Calculated properties

Li2PbGeS4 (I-42m); r²SCAN; bulk modulus K: 41 GPa
LaMg₂Sb₂ (P3̄m1); r2SCAN+rVV10; bulk modulus K: 54 GPa
CoIr₈ (I4/mmm); r²SCAN; bulk modulus K: 350 GPa
BaCaGa₂Zn₂ (P3̄m1); r²SCAN; bulk modulus K: 46 GPa
6H-Ba₃FeIr₂O₉; r2SCAN+U; bulk modulus K: 138 GPa
BaCu₂Ni (R3m); r²SCAN; bulk modulus K: 64 GPa
Al₃MnRh₄ (I4/mmm); r²SCAN; bulk modulus K: 206 GPa
CeF₂I₂O₆ (Pna2₁); r²SCAN; bulk modulus K: 47 GPa